Computed values

Within MACE-MPA-0 (machine-learned potential), Pb6STe2Se3 in No. 12 is found to have a formation enthalpy of -0.51 eV atom⁻¹.
Within HSE06+D3(BJ), Ga2Te5 in C2/m is found to have a mh* (harmonic average over directions) of 0.229 m₀, a modulus of rigidity (Hill average) of 19.95 GPa, a VRH Young's modulus of 48.50 GPa, a Γ-point frequency of the computational cell's topmost phonon branch of 260.5 cm^-1 and a Poisson's ratio from the Hill-averaged bulk and shear moduli of 0.216.
A neutral vacancy on the tin sublattice in ordered RuGe0.5Sn0.5 in No. 123 (32-atom cell, μi = μi(pure element)) was studied in DFT-PBEsol, where its ΔEf equals 1.05 eV.
Within rev-vdW-DF2, SnSTe in No. 26 is found to have a 589 nm reflectivity of 41.02 %, a n at 589 nm of 3.246, an extinction coefficient at 589 nm of 1.996, a n at 193 nm of 1.139 and an extinction coefficient at 193 nm of 2.130.
Within DFT (r2SCAN), Cd substituting for Pd in PdAu4Al in Amm2 (1 in 6) is found to have a unit-cell parameter a of 4.139 Å, a unit-cell parameter b of 4.001 Å, a unit-cell parameter c of 12.08 Å, an average nearest-neighbor distance at the 12-coordinate dopant site of 2.903 Å and a relative change in volume per atom of 1.057 %.
BaSiSe3 in C2/m was studied in hybrid DFT (HSE06), where its min. internuclear distance equals 2.220 Å.
A manganese-for-cobalt substitution in NbIrCo4 in No. 216 (1 in every 16 substituted) was studied in DFT-PBEsol, where its D(E) averaged from about 0.4 eV below to about 0.4 eV above EF equals 1.316 states/eV per atom, its spin polarization near EF equals -39.25 %, its M_tot per cell equals 20.63 μB and its maximum local spin moment equals 1.943 μB.
Within DFT-PBEsol, Ti2Pd3 in Cmcm is found to have a D(E) averaged from about 0.2 eV below to about 0.2 eV above EF of 0.810 states/eV per atom.
InAl4AsSb2P2 in Imm2 was studied in DFT-PBEsol, where its volume equals 25.2 Å3/atom.
Within DFT (r2SCAN), a (110) film of GdCu (about 12 Å thick) is found to have a work function Φ of 3.16 eV.
The (11-20) surface of LiSrP in P63/mmc (8.7 Å film) was studied in hybrid DFT (HSE06), where its ionization energy equals 3.58 eV.
The (100) surface of YbCeSe3 in Cmcm (8.0 Å film) was studied in hybrid DFT (HSE06) (remark: doubtful: it includes the strain energy of another functional's geometry), where its E_surf equals 0.72 J m⁻².